{"compound": "Cd3AsI2Cl", "space_group": "Pm", "method": "r2SCAN+rVV10", "mean Bader charge (Cd) [e]": 0.75, "mean Bader charge (As) [e]": -0.67, "mean Bader charge (I) [e]": -0.45, "mean Bader charge (Cl) [e]": -0.67}
{"compound": "Al3Au2NiZrSc2", "space_group": "Amm2", "method": "r2SCAN", "colour CIELAB (L*)": 77, "colour CIELAB (a*)": 2, "colour CIELAB (b*)": 0.00, "colour CIELAB (C*)": 2}
{"compound": "Na2MgPb", "space_group": "P63/mmc", "method": "r2SCAN", "wavelength (dip in reflectance) [nm]": 420, "reflectance (dip in reflectance) [%]": 45}
{"compound": "CuTi2ZrN", "space_group": "P4/mmm", "method": "r2SCAN", "elastic constant (C11) [GPa]": 323, "elastic constant (C12) [GPa]": 118, "elastic constant (C13) [GPa]": 68.9, "elastic constant (C33) [GPa]": 352, "elastic constant (C44) [GPa]": 71.1, "elastic constant (C66) [GPa]": 61.5}
{"compound": "SiH4Se", "space_group": "Amm2", "method": "r2SCAN+rVV10", "mean Bader charge (Si) [e]": 2.55, "mean Bader charge (H) [e]": -0.34, "mean Bader charge (Se) [e]": -1.21}
{"compound": "Bi2LaO4Te", "space_group": "P4/mmm", "method": "r2SCAN", "reflectance (450 nm) [%]": 23, "reflectance (550 nm) [%]": 16, "reflectance (633 nm) [%]": 12, "reflectance (650 nm) [%]": 11}
{"compound": "PtLa4N2Te2", "space_group": "C2/m", "method": "r2SCAN+rVV10", "electrons per atom (filled shells, La 5d)": 1.8, "band centre from the valence band top (filled shells, La 5d) [eV]": -2.16, "electrons per atom (filled shells, La 4f)": 0.2, "band centre from the valence band top (filled shells, La 4f) [eV]": -1.15, "electrons per atom (filled shells, Pt 5d)": 9.1, "band centre from the valence band top (filled shells, Pt 5d) [eV]": -2.17}
{"compound": "T′-neodymium cuprate", "method": "r2SCAN", "hole mass (in the ab plane) [m_e]": 0.34}